{"formula": "Au2LiI3", "sg": "Fmmm", "xc": "DFT (r2SCAN)", "ε_inf": 5.54}
{"formula": "MgScLiSb2", "sg": "P3m1", "xc": "DFT (r2SCAN)", "ε_inf": 14.25, "min ω_opt(Γ) [cm⁻¹]": 88, "ω_max(Γ) with LO–TO splitting [cm⁻¹]": 337}
{"formula": "Be2K2O3", "sg": "P-1", "xc": "DFT (r2SCAN)", "ε_inf": 2.34, "wavenumber of the softest optical phonon [cm⁻¹]": 77, "ω_max(Γ) with LO–TO splitting [cm⁻¹]": 1257, "inverse effective dielectric constant (1/ε∞ − 1/ε_0)": 0.299}
{"formula": "zinc blende germanium carbide", "xc": "DFT (r2SCAN)", "ε_inf": 7.55, "min ω_opt(Γ) [cm⁻¹]": 672, "ω_max(Γ) with LO–TO splitting [cm⁻¹]": 794, "inverse effective dielectric constant (1/ε∞ − 1/ε_0)": 0.0376}
{"formula": "Sc2KF7", "sg": "Cmmm", "xc": "DFT (r2SCAN)", "ε_inf": 2.29, "wavenumber of the softest optical phonon [cm⁻¹]": 84, "ω_max(Γ) with LO–TO splitting [cm⁻¹]": 651, "greatest of the three principal refractive indices": 1.53, "max. principal BEC of Sc [e]": 3.89}
{"formula": "SnICl", "sg": "Pnma", "xc": "DFT (r2SCAN)", "ε_inf": 6.61}
{"formula": "Mg(ClO2)2 (magnesium chlorite)", "sg": "P2_1/c", "xc": "DFT (r2SCAN)", "ε_inf": 2.78}
{"formula": "calcite lutetium orthoborate", "sg": "R-3c", "xc": "DFT (r2SCAN)", "ε_inf": 3.26, "min ω_opt(Γ) [cm⁻¹]": 104, "ω_max(Γ) with LO–TO splitting [cm⁻¹]": 1377, "mean infrared-active phonon frequency [cm⁻¹]": 170}
{"formula": "Sr4NaB3N6", "sg": "Im-3m", "xc": "DFT (r2SCAN)", "ε_inf": 3.82, "wavenumber of the softest optical phonon [cm⁻¹]": 79, "ω_max(Γ) with LO–TO splitting [cm⁻¹]": 1746, "inverse effective dielectric constant (1/ε∞ − 1/ε_0)": 0.179}
{"formula": "SrLiAs", "sg": "P6_3/mmc", "xc": "DFT (r2SCAN)", "ε_inf": 7.52}
{"formula": "BaNaP", "sg": "P4/nmm", "xc": "DFT (r2SCAN)", "ε_inf": 7.65, "min ω_opt(Γ) [cm⁻¹]": 69, "ω_max(Γ) with LO–TO splitting [cm⁻¹]": 261, "mean infrared-active phonon frequency [cm⁻¹]": 120}
{"formula": "NaScS2O8", "sg": "R3", "xc": "DFT (r2SCAN)", "ε_inf": 2.34}